Calculated properties

* Hf2Nb2TaTi3C8 (P1, no. 1): HSE electronic DOS in a window of about ±0.4 eV centered on the Fermi energy 0.207 states/eV per atom
* ScZnGaAl (Pmmm, no. 47), Ti_{Sc} defect, sublattice concentration 1/8: r2SCAN+D3(BJ)-ATM+SOC electronic DOS in a window of about ±0.4 eV centered on the Fermi energy 0.293 states/eV per atom
* 2H-silver aluminate, vanadium-on-Al substitution, sublattice concentration 1/8: r²SCAN (remark: doubtful) lattice constant c 12.27 Å
* hexagonal BaFeO3, Va_{Fe}^{0} defect (site 1 of 2), periodic cell with 30 atoms: PBEsol+DMFT maximum PM-phase persistent d-shell moment 3.913 μ_B, largest equal-time local magnetic moment of any d shell 4.051 μ_B